Calculated properties

Calculations on Mn7NaO7F (P3m1) (-1.6% uniaxial strain along [0001]) with PBEsol (remark: not the ground state) yield a computed VBM–CBM gap of 0.00 eV.

Calculations on Sn2Tl2H5Br (P4/mmm) (at 1 GPa) with PBE yield a computed VBM–CBM gap of 0.00 eV.

Calculations on MoWO6 (P4/n) (+2.4% biaxial strain in the (001) plane, other dimensions held) with PBEsol (remark: doubtful: the gap is so narrow that the bands may be crossed or inverted) yield a computed VBM–CBM gap of 0.11 eV.

Calculations on Al5GaP6 (Cm) (-2.4% uniaxial strain along [010], other dimensions held) with PBEsol yield a computed VBM–CBM gap of 1.25 eV.

With GFN1-xTB (tight binding), we obtain for stage-2 LiC12 a computed VBM–CBM gap of 0.00 eV. Measurements on LiC12 (P6/mmm) find a band gap of 0 eV (a metal, no gap).

With LDA, we obtain for CdSnCaO3 (P4mm) (remark: doubtful: the gap is so narrow that the bands may be crossed or inverted) a computed VBM–CBM gap of 0.06 eV.

With LDA, we obtain for Mo2S3Te (P-3m1) (P3m1 order with 5% unlike pairs) (remark: doubtful: the gap is so narrow that the bands may be crossed or inverted) a computed VBM–CBM gap of 0.12 eV.

Calculations on a sheet of MoVS4 (+1% uniaxial strain in its plane, at right angles to a shortest lattice vector) with r²SCAN yield a computed VBM–CBM gap of 0.00 eV.

Calculations on Na3Cl2Br (I4/mmm) (+3% biaxial strain in the (110) plane) with HSE06@PBE yield a computed VBM–CBM gap of 5.69 eV.

Calculations on Ni2AuPtSi4 (Pm) with LDA yield a computed VBM–CBM gap of 0.00 eV.

With WC, we obtain for SnZrNbO6 (P3m1) (on the lattice of NbZrTiO6) a computed VBM–CBM gap of 0.00 eV.

Calculations on RuPI (P-6m2) with optB88-vdW yield a computed VBM–CBM gap of 0.00 eV.

With WC, we obtain for Mn3Cu3ZnAl5 (P4mm) a computed VBM–CBM gap of 0.00 eV.

Calculations on Sn5SSe2Te2 (Cm) with PBEsol yield a computed VBM–CBM gap of 0.00 eV.

With optB88-vdW, we obtain for Co3PtSi4 (R3) a computed VBM–CBM gap of 0.00 eV.

With WC, we obtain for HfRuSi (F-43m) a computed VBM–CBM gap of 0.00 eV.